DFT-r2SCAN predicts that a Zn atom (bonded to 4 O; 2.44 Å from the defect) at interstitial H (charge -1; as a hydroxyl; nearest metals Zn at 2.4 Å, Zn at 2.4 Å, In at 2.5 Å, Ga at 2.6 Å and In at 2.6 Å) in amorphous InGaZnO4 (cooled at 270 K/ps) (remark: such values missed their lab check; a learned potential made the glass; metals trap two of the electrons, and in HSE06 such forms are almost never as stable as charge +1) has a ⁶⁷Zn quadrupolar coupling constant C_Q of -20.0 MHz and an EFG asymmetry parameter η of 0.88.